{"compound": "substitutionally Nb-doped MgZnO₂ (Pmc21), Nb_Zn on 3.12% of the Zn sites, 6.6×10²⁰ cm⁻³", "system": "non-SOC calculation, ordered alloy host at its undoped r2SCAN lattice constants, periodic neutral impurity array", "method": "TASK on r2SCAN geometries", "remark": "not checked against measurements", "rigid-band Fermi level above the CBM of the pristine host at the same electron density [eV]": 0.687, "Fermi-level DOS of the undoped crystal in the rigid-band approximation (RBA) at the same electron density n [per eV per cm³]": 1.6e+21}
{"compound": "I_Se-doped wurtzite CdSe (P63mc, 6.25% of Se sites, 1.1×10²¹ cm⁻³)", "system": "neutral dopant repeated periodically, cell clamped at the dopant-free r2SCAN+rVV10 lattice, SO coupling ignored", "method": "TASK on r2SCAN geometries", "remark": "not checked against measurements", "rigid-band Fermi level above the CBM of the pristine host at the same electron density [eV]": 1.351, "Fermi-level DOS of the undoped crystal in the rigid-band approximation (RBA) at the same electron density n [per eV per cm³]": 2.2e+21}
{"compound": "ZnO (P63mc) with V on 2.78% of the Zn sites (1.2×10²¹ cm⁻³)", "system": "periodic array of neutral dopants, at the undoped r2SCAN lattice, no spin-orbit coupling", "method": "TASK on r2SCAN geometries", "remark": "not checked against measurements", "rigid-band Fermi level above the CBM of the pristine host at the same electron density [eV]": 1.139, "Fermi-level DOS of the undoped crystal in the rigid-band approximation (RBA) at the same electron density n [per eV per cm³]": 2e+21}
{"compound": "V-substituted InGaZnO₄ (R3m, 11.1% of the Zn sublattice, 1.4×10²¹ cm⁻³)", "system": "ordered uncharged dopants in a crystal with separate gallium and zinc layers, r2SCAN-optimized lattice of the undoped material, spin-orbit effects ignored", "method": "TASK on r2SCAN geometries", "remark": "not checked against measurements", "EF − EC [eV]": 1.192}
{"compound": "cubic In₂O₃ (space group Ia-3) in which Ge replaces 1.56% of the In atoms (4.8×10²⁰ cm⁻³)", "system": "charge-neutral periodic doping, site bonded to 6 oxygen atoms, cell fixed to the undoped r2SCAN lattice, dopant site symmetry -3, no spin-orbit interaction", "method": "LAK on r2SCAN geometries", "remark": "not checked against measurements; another form is close in energy, and other methods may prefer it", "EF − EC (undoped host with the same number of electrons in jellium) [eV]": 0.814}
{"compound": "Nb-substituted ZnO (P63mc, Zn-site dopant fraction 1.39%, dopant density 5.9×10²⁰ cm⁻³)", "system": "periodic neutral doping, host r2SCAN lattice, single mirror plane at the site, without spin-orbit coupling", "method": "DFT-r2SCAN", "remark": "not checked against measurements; another form is close in energy, and other methods may prefer it", "rigid-band Fermi level above the CBM of the pristine host at the same electron density [eV]": 1.216, "Fermi-level DOS of the undoped crystal in the rigid-band approximation (RBA) at the same electron density n [per eV per cm³]": 2e+21}
{"compound": "cubic BN (F-43m) with Sn on 6.25% of the B sites (5.3×10²¹ cm⁻³)", "system": "periodic array of neutral dopants, at the undoped r2SCAN lattice, no spin-orbit coupling", "method": "LAK on r2SCAN geometries", "remark": "not checked against measurements", "EF − EC (undoped host with the same number of electrons in jellium) [eV]": 1.112}
{"compound": "InSb (F-43m) at a substitutional Te doping level of 2.3×10²⁰ cm⁻³ (Sb-site dopant fraction x = 1.56%)", "system": "neutral dopant repeated periodically, cell clamped at the dopant-free r2SCAN+rVV10 lattice, SO coupling ignored", "method": "TASK on r2SCAN geometries", "remark": "not checked against measurements; the sampled k-points may miss some valleys", "EF − EC [eV]": 0.900}
{"compound": "Zn₂SnO₄ (P₄₁₂₂) with Cl replacing 6.25% of the O atoms, i.e. 3.1×10²¹ Cl atoms per cm³", "system": "periodic array of neutral dopants, site beside 3 Zn and 1 Sn, at the undoped r2SCAN lattice, no spin-orbit coupling", "method": "LAK on r2SCAN geometries", "remark": "not checked against measurements", "rigid-band Fermi level above the CBM of the pristine host at the same electron density [eV]": 1.902, "Fermi-level DOS of the undoped crystal in the rigid-band approximation (RBA) at the same electron density n [per eV per cm³]": 3.5e+21}
{"compound": "BP (F-43m) at a substitutional S doping level of 6.7×10²⁰ cm⁻³ (P-site dopant fraction x = 1.56%)", "system": "periodically repeated neutral dopants, lattice constants fixed at the undoped r2SCAN values, no SOC", "method": "LAK on r2SCAN geometries", "remark": "not checked against measurements", "EF − EC (undoped host with the same number of electrons in jellium) [eV]": 0.188}
{"compound": "GaAlAs₂ in the P-4m2 structure with 12.5% Si occupancy of the Ga sublattice (1.4×10²¹ cm⁻³)", "system": "non-SOC calculation, ordered alloy host at its undoped r2SCAN lattice constants, periodic neutral impurity array", "method": "DFT-r2SCAN", "remark": "not checked against measurements; the sampled k-points may miss some valleys", "EF − EC (undoped host with the same number of electrons in jellium) [eV]": 0.548}
{"compound": "BAs (F-43m) at a substitutional Ge doping level of 5.7×10²⁰ cm⁻³ (B-site dopant fraction x = 1.56%)", "system": "periodically repeated neutral dopants, lattice constants fixed at the undoped r2SCAN values, no SOC", "method": "TASK on r2SCAN geometries", "remark": "not checked against measurements", "EF − EC [eV]": 0.164}
{"compound": "InAlP2 (P-4m2) with Se on 6.25% of the P sites (1.4×10²¹ cm⁻³)", "system": "ordered alloy, periodic array of neutral dopants, at the undoped r2SCAN lattice, no spin-orbit coupling", "method": "LAK on r2SCAN geometries", "remark": "not checked against measurements; the sampled k-points may miss some valleys", "EF − EC (undoped host with the same number of electrons in jellium) [eV]": 0.355}
{"compound": "R3m InGaZnO₄ with Sc substituted for 6.25% of the Zn atoms (7.7×10²⁰ cm⁻³)", "system": "ordered uncharged dopants in a crystal with separate gallium and zinc layers, r2SCAN-optimized lattice of the undoped material, spin-orbit effects ignored", "method": "TASK on r2SCAN geometries", "remark": "not checked against measurements", "EF − EC [eV]": 0.904}
{"compound": "In2O3 (Ia-3) with Ta on 1.56% of the In sites (4.8×10²⁰ cm⁻³)", "system": "periodic array of neutral dopants, site beside 6 O, at the undoped r2SCAN lattice, site symmetry 2, no spin-orbit coupling", "method": "TASK on r2SCAN geometries", "remark": "not checked against measurements; another form is close in energy, and other methods may prefer it", "EF − EC (undoped host with the same number of electrons in jellium) [eV]": 1.119}
{"compound": "Mo-site-doped 2H-MoS₂ (P63/mmc) with an atomic ratio Re/(Mo + Re) of 2% (3.7×10²⁰ cm⁻³)", "system": "bulk layered material, ordered neutral dopants, lattice constants fixed at pristine r2SCAN+rVV10 values, SOC neglected", "method": "r2SCAN on r2SCAN+rVV10 geometries", "remark": "not checked against measurements", "rigid-band Fermi level above the CBM of the pristine host at the same electron density [eV]": 0.075, "Fermi-level DOS of the undoped crystal in the rigid-band approximation (RBA) at the same electron density n [per eV per cm³]": 1.2e+22}
{"compound": "wurtzite CdSe (P63mc) with I on 1.39% of the Se sites (2.4×10²⁰ cm⁻³)", "system": "periodic array of neutral dopants, at the undoped r2SCAN+rVV10 lattice, no spin-orbit coupling", "method": "TASK on r2SCAN geometries", "remark": "not checked against measurements", "EF − EC [eV]": 0.680}
{"compound": "Hf-substituted GaN (P63mc, Ga-site dopant fraction 2.78%, dopant concentration 1.2×10²¹ cm⁻³)", "system": "periodically repeated neutral dopants, lattice constants fixed at the undoped r2SCAN values, no SOC", "method": "LAK on r2SCAN geometries", "remark": "not checked against measurements", "EF − EC (undoped host with the same number of electrons in jellium) [eV]": 1.304}
{"compound": "GaAlAs₂ in the P-4m2 structure with 6.25% Te occupancy of the As sublattice (1.4×10²¹ cm⁻³)", "system": "non-SOC calculation, ordered alloy host at its undoped r2SCAN lattice constants, periodic neutral impurity array", "method": "TASK on r2SCAN geometries", "remark": "not checked against measurements", "rigid-band Fermi level above the CBM of the pristine host at the same electron density [eV]": 0.586, "Fermi-level DOS of the undoped crystal in the rigid-band approximation (RBA) at the same electron density n [per eV per cm³]": 6.9e+21}
{"compound": "wurtzite CdS (P63mc) with Cl on 2.78% of the S sites (5.5×10²⁰ cm⁻³)", "system": "periodic array of neutral dopants, at the undoped r2SCAN+rVV10 lattice, no spin-orbit coupling", "method": "HSE06 on r2SCAN geometries", "remark": "not checked against measurements", "rigid-band Fermi level above the CBM of the pristine host at the same electron density [eV]": 0.954, "Fermi-level DOS of the undoped crystal in the rigid-band approximation (RBA) at the same electron density n [per eV per cm³]": 1.2e+21}
{"compound": "wurtzite-phase CdS (P6_3mc) with an In concentration of 5.5×10²⁰ cm⁻³ (2.78% of the Cd sites)", "system": "neutral dopant repeated periodically, cell clamped at the dopant-free r2SCAN+rVV10 lattice, SO coupling ignored", "method": "HSE06 on r2SCAN geometries", "remark": "not checked against measurements", "EF − EC [eV]": 0.934}
{"compound": "V-substituted ZnO (P63mc, Zn-site dopant fraction 1.39%, dopant density 5.9×10²⁰ cm⁻³)", "system": "periodically repeated neutral dopants, lattice constants fixed at the undoped r2SCAN values, no SOC", "method": "LAK on r2SCAN geometries", "remark": "not checked against measurements", "EF − EC [eV]": 0.816}
{"compound": "diamond (Fd-3m) with Sb on 3.12% of the C sites (5.5×10²¹ cm⁻³)", "system": "periodic array of neutral dopants, at the undoped r2SCAN lattice, no spin-orbit coupling", "method": "HSE06 on r2SCAN geometries", "remark": "not checked against measurements", "EF − EC (undoped host with the same number of electrons in jellium) [eV]": 0.670}
{"compound": "I-doped ZnSe (F-43m, 6.25% of Se sites substituted, 1.4×10²¹ cm⁻³)", "system": "periodically repeated neutral dopants, lattice constants fixed at the undoped r2SCAN values, no SOC", "method": "HSE06 on r2SCAN geometries", "remark": "not checked against measurements; the sampled k-points may miss some valleys", "EF − EC (undoped host with the same number of electrons in jellium) [eV]": 1.482}